Computed values

tetragonal zirconium silver zinc carbide ZrAgZnC₂ in I4̄m2, No. 119, -2.4% biaxial (001) strain at constant perpendicular cell length by PBE (remark: without LO-TO splitting) => highest zone-center phonon frequency 643 cm⁻¹
hexagonal Al1 As1 B1 N1 in P6̄m2, No. 187 by PBE+D3(BJ) (remark: without LO-TO splitting) => highest zone-center phonon frequency 953 cm⁻¹
wurtzite AlP by GFN1-xTB (tight binding) (remark: without LO-TO splitting) => highest zone-center phonon frequency 372 cm⁻¹
monoclinic Pt1 S2 Se2 Sn1 in Pm, No. 6, under 8 GPa by PBE+D3(BJ) (remark: without LO-TO splitting) => highest zone-center phonon frequency 337 cm⁻¹